Calculated properties

[HSE06//r2SCAN+rVV10] rearranged form of amorphous Si3N4 with NH2 and NH, after replacing 1.7 NH2 per nm² by F, reaction NH2(surface) + 1/2 F2(g) → F(surface) + 1/2 N2(g) + H2(g), 1.16 nm² cell (remark: not checked against measurements; its edge-sharing tetrahedra may be unusually reactive; one patch of a glass that a learned potential made): average reaction energy from zero to this coverage = -2.85 eV
[r2SCAN] Si4O5N2 on a Si(001) substrate, Si dangling bond (backed by three Si, a model of the Pb1 centre) with added OH near the interface, z = 1.1 Å into Si, with z = 0 at interface 2 (remark: one site in one model; shallow levels aren't counted; a lower structure may be missing): charge state stable for all Fermi levels in the Si band gap = 0.00 e
[B2GP-PLYP-D3(BJ)//ωB97X-D3(BJ)] electron-impact ion-pair formation from gas-phase GeH3(NH2) yielding GeH3⁺ and NH2⁻ (remark: not checked against measurements): thermochemical reaction threshold ΔE(0 K) = 10.79 eV
[rev-vdW-DF2] lone lead atom on a free-standing one-layer 1H-NbS2 membrane with one missing S atom in the top face, activated state for permeation through the membrane: h above the central plane of the sheet = 1.45 Å, Bader charge of Pb = 0.81 e, Hirshfeld spin moment of Pb = 0.00 Bohr magnetons, net spin moment = 0 Bohr magnetons, shortest lead–sulfur distance = 2.50 Å, shortest lead–niobium distance = 3.17 Å